First-principles data

compound & system & theory & remark & transition-state W–C distance (reacting atoms) [angstrom] & transition-state C–Ti distance (reacting atoms) [angstrom] \\
\hline
bare (100) face of TiN & reaction W(CO)6 → W(CO)5* + CO* at a full inhibitor layer of butanethiol (bound by BuSH → C4H9S* + ½ H2; 5.6 per nm²), less one molecule per cell,, 1.78 nm² of surface per supercell & r²SCAN+rVV10 & an unconfirmed saddle; the reference layer relaxed to a lower form & 2.38 & 3.40 \\